ωB97X-D3(BJ) gives the reactant complex of the gas-phase protolysis Ti(N(CH3)2)3Cp + CH3OH → Ti(N(CH3)2)2(CH3O)Cp + HN(CH3)2 (calculated as a singlet) a S<sub>rel</sub> (298 K, 1 bar, separated reactants as zero) of -165.5 J/(mol K) and a sum of Hirshfeld charges on the atoms of the first reactant of 0.07 e.
r²SCAN predicts that an O atom (bonded to 1 Ga and 3 Zn; 3.35 Å from the defect) at an O vacancy holding one H (charge +1; as H on metal; the missing O was bonded to 1 Ga and 3 Zn; nearest metals Zn at 1.8 Å, Zn at 1.8 Å, Zn at 2.7 Å, Zn at 2.9 Å and Ga at 2.9 Å) in amorphous In-Ga-Zn oxide (In:Ga:Zn = 1:3:6) (remark: such values missed their lab check; a learned potential made the glass; includes a lasting rearrangement of the glass; the sign means little, as η is near 1) has an electric quadrupole coupling constant C_Q of the O-17 nucleus of -2.30 MHz and a η (EFG) of 0.93.
r2SCAN on PBEsol geometries gives the amorphous phase of Co<sub>35</sub>Mo<sub>65</sub> (melt-and-quench model, FM starting guess for the moments) (remark: this functional tends to overestimate metals' moments; a learned potential made the glass) a mean local moment magnitude of 0.36 Bohr magnetons and a maximum absolute atomic magnetic moment of 1.54 Bohr magnetons.
r2SCAN on r2SCAN+rVV10 geometries gives an F atom (in F5W; bonded to W; F-W 1.83 Å; one of 2 alike) of the adsorbed product of the step WF6 → WF5* + F* on uncovered (111) face of iridium (at a coverage of 0.98/nm²) (remark: the product may have lower forms) an atoms-in-molecules (AIM) charge on F in the ground state of -0.58 e, a q<sub>Bader</sub>(F) with the core hole (hole charge included) of 0.03 e and a core-hole-induced increase in the adsorbate's Bader electron count (overestimates CT) of 0.73.
HSE gives a nickel atom occupying a zirconium lattice site in baddeleyite (zirconium oxide) (charge +2, spin 1, about C1 symmetry, nucleus: Zr with 7 O at 2.03 to 2.38 Å, 2.38 Å from the atom with the most spin) (remark: hardly checked against measurements for such a metal; a lower, rearranged state exists; the isotropic part lacks core polarization) a ⁹¹Zr anisotropic hyperfine coupling constant b (A∥ = a + 2b) of -0.43 MHz.
r²SCAN predicts that an O atom (neighbours Ga at 1.84 Å (which has 4 O), Ga at 1.85 Å (3 O), Zn at 1.94 Å (4 O); 5.02 Å from the defect) at an O vacancy holding one H (charge 0; as H on metal; the missing O was bonded to 2 In and 2 Zn; nearest metals Zn at 1.8 Å, In at 2.1 Å, Zn at 2.5 Å, In at 2.5 Å and Zn at 3.7 Å) in amorphous mixed oxide of indium, gallium and zinc in the atomic proportions 3:1:1 (remark: a learned potential made the glass; it may ionize in a larger cell; this form is never the stable one in HSE06) has a l = 0 component of the spin population in the atom's PAW augmentation sphere of 0.010 electrons and a p-projected spin density integrated over the atomic PAW sphere of 0.039 electrons.
r2SCAN-D4/SMD//B3LYP-D4 predicts that F⁻-mediated splitting of GeH<sub>2</sub>(SiH<sub>3</sub>)-SiH<sub>3</sub> (SiGe model cluster) at its Ge–Si bond under aqueous conditions (reactants plus 6 explicit H2O, etchant conc. 1 M, direct non-adduct route) (remark: this method missed its lab check; rough, as its top isn't a saddle; ωB97M-V's barriers for Ge and SiGe are far above those from measured etch rates) has a Gibbs free energy of activation ΔG‡ at 25 °C for the greatest climb from the reactants or any previously reached minimum of 169.9 kJ mol⁻¹ and a per-bond log10 TST rate (rate in s⁻¹) for 1 M etchant at T = 25 °C of -17.0.
HSE06 on r2SCAN geometries gives an O atom (bonded to 3 Ga; 2.47 Å from the defect) at an O vacancy holding one H (charge +1; as H on metal; the missing O was bonded to 3 Ga; nearest metals Ga at 1.6 Å, Ga at 2.2 Å, Ga at 2.7 Å, Zn at 3.2 Å and Ga at 3.5 Å) in amorphous GaZnO_x (Ga/Zn = 2/1) (remark: such values missed their lab check; a learned potential made the glass) an electric quadrupole coupling constant C_Q of the O-17 nucleus of 5.47 MHz.
RPBE on r2SCAN+rVV10 geometries gives a shorted capacitor of wurtzite Al0.67Sc0.33N (0001) between Mo(110) electrodes (8 cation planes thick, ordered alloy with zigzag chains of the rarer cation, bcc Mo strained to fit the film, abrupt single-domain model, with 1/3 H added for each outermost cation at its top interface, polarized away from the top interface) (remark: the same calculation in HSE06 missed its lab check) an electron barrier height for polarization directed away from the interface of 0.95 eV, an electron barrier Φ<sub>e</sub> at the interface with positive bound polarization charge of 1.25 eV, a hole Schottky barrier height with polarization pointing away from the interface of 2.01 eV and a hole Schottky barrier height with polarization pointing toward the interface of 1.71 eV.
B3LYP-D4/C-PCM with no outer waters gives the [Fe(H<sub>3</sub>SiO<sub>4</sub>)(OH)(H<sub>2</sub>O)<sub>4</sub>] species in an aqueous medium (octahedral, quintet, ligand bound by 1 O, protonated at O ×3; ligand, in any protonation state: silicate) a length of the O–H bond to the most positive H atom of 0.971 Å, a zero-point vibrational energy of 412.0 kJ mol⁻¹ and a co-ordination number of the iron centre of 6.
HSE06 ΔSCF on r2SCAN+rVV10 geometries gives an I atom (bonded to Hf of the surface; accepting an H bond from O) of reacted SiI4 (split into I3Si (on O) and I (on Hf)) on HfO<sub>2</sub> (amorphous, 6.7 surface OH per nm²) (at a coverage of 0.84/nm²) (remark: its lab check passed, but had no case like this; one small patch, and a learned potential made the glass; other products may be lower) a binding energy E<sub>b</sub> of the iodine 3d5/2 level with respect to the vacuum level of the surface without adsorbates (calibrated to one measured line) of 622.88 eV.
HSE06-D3(BJ)//r2SCAN+rVV10 gives the reaction Zr(OiPr)2* + 2 F* → ZrF2(OiPr)2(g) at the added Zr atom (originally bonded to 6 F) on β-ZrF<sub>4</sub>(100) with one extra ZrF<sub>4</sub> unit (periodic surface cell, 1.54 nm² in area) (remark: not checked against measurements; a state may be metastable) an energy required for desorption of the etch product of 2.37 eV.
HISS predicts that a silicon-site vacancy complexed with carbon on the silicon site in 4H-silicon carbide (P6<sub>3</sub>mc) (Si h site and Si k site, spin polarization 2 μB at q=0, 3 μB at q=-1, metastable atomic arrangement at q=0) (remark: may be a broken-symmetry spin state; the spin is unsure; this method missed its lab check) has a trap level E<sub>t</sub> − E<sub>v</sub> (0/−) of 1.79 eV and a trap depth E<sub>c</sub> − E<sub>t</sub> (0/−) of 1.89 eV.
r²SCAN gives an O atom (bonded to 3 In; 3.12 Å from the defect) at two interstitial H from a split H2 (charge 0; as one H on metal and a hydroxyl; the metals nearest to either H are Zn at 1.6 Å, Zn at 2.4 Å, In at 2.5 Å, Zn at 2.6 Å and In at 2.7 Å) in amorphous In-Zn oxide (In:Zn = 2:1) (remark: such values missed their lab check; a learned potential made the glass) an electric quadrupole coupling constant C_Q of the O-17 nucleus of 4.35 MHz and a η (EFG) of 0.47.
r²SCAN predicts that sulfur on a lattice site complexed with phosphorus on a lattice site in germanium (most stable configuration of each charge state) has a relaxation volume for q = +1, E<sub>F</sub> at the VBM of 1.5 Å3, a relaxation volume ΔV<sub>rel</sub> of the +1 charge state, Fermi energy at the conduction band edge of 9.0 Å3, a dE_f/dε_∥ ((001) biaxial strain, tension positive, charge state +1, E<sub>F</sub> = E<sub>VBM</sub>) of -9 meV/%, a strain sensitivity of the defect formation energy under [110] uniaxial tensile stress, signed minimum over orientations (q = +1, Fermi level at VBM) of -65 meV/% and a strain coefficient of the formation energy (tension positive) for uniaxial loading along [110] with free lateral relaxation, most positive over orientations, charge +1, Fermi level at E<sub>V</sub> of 56 meV/%.
HSE predicts that a near-interface V_Ga at Al<sub>2</sub>SiO<sub>5</sub>/GaN(0001) (6.1 Å into GaN from interface 1, Ga-face GaN (0001) / Al<sub>2</sub>SiO<sub>5</sub>, 4-fold N coordination) (remark: one site in one model) has a net spin magnetic moment in charge state -2 of 1 Bohr magnetons, a shortest N–N internuclear distance across the vacancy with defect charge q = -2 of 3.43 Å and a Hirshfeld spin on the main spin-bearing atom, N, q = -2 of 0.74 Bohr magnetons.